Computed values

Calculations on the reaction Ru(tmm)(CO)3* → Ru(tmm)(CO)2* + CO* on Ru(10-15) precovered with 8.9 O per nm² (1.69 nm² cell, tmm: trimethylenemethane) with RPBE//rev-vdW-DF2 (remark: the layer has a lower arrangement that the search missed; the barrier may be far too high, as the path may not begin at the reactant's lowest pose; the layer rearranges into a higher form than its reference, and a lower one may exist; the search may have missed a lower arrangement of the layer; the clean surface's value is doubtful) yield a TS energy shift, covered minus clean surface, gas-referenced of 2.37 eV.
With optB88-vdW//rev-vdW-DF2, we obtain for the dissociation of adsorbed CH$_3$CH$_2$I into adsorbed CH$_3$CHI and H on CH$_2$CHCH$_2$-precovered Rh(111) (3.0 CH$_2$CHCH$_2$ per nm²) (surface cell area 1.01 nm²) (remark: the same calculation in rev-vdW-DF2 missed its lab check on clean surfaces' barriers; the barrier may be too high, as the path starts above the reactants' lowest state; the clean surface's value is doubtful) a TS energy shift, covered minus clean surface, gas-referenced of 0.94 eV.
With rev-vdW-DF2, we obtain for the reaction Ir(C2H4)2(Cp)* → Ir(C2H4)2* + (Cp)* on Ir(111) precovered with 7.4 O per nm² (1.61 nm² cell) (remark: this method missed its lab check on clean surfaces' barriers; the barrier may be far too high, as the path may not begin at the reactant's lowest pose; the clean surface's value is doubtful; DFT didn't follow the whole path) a TS energy shift, covered minus clean surface, gas-referenced of 0.69 eV.
Calculations on Mo(CH$_2$CHCH$_2$)$_4$(a) → Mo(CH$_2$CHCH$_2$)$_3$(a) + CH$_2$CHCH$_2$(a) on Mo(110) precovered with 9.1 × 10¹⁴ NH/cm² (surface cell area 1.75 nm²) with optB88-vdW//rev-vdW-DF2 (remark: the same calculation in rev-vdW-DF2 missed its lab check on clean surfaces' barriers; the layer has a lower arrangement that the search missed; it binds differently on the clean surface) yield a TS energy shift, covered minus clean surface, gas-referenced of 1.10 eV.